formula, symmetry, method, remark, electron effective mass [mₑ]
TlPbBr3, No. 221, DFT-PBEsol, doubtful, 0.58
LaInSe2, No. 160, MGGAC, doubtful, 1.83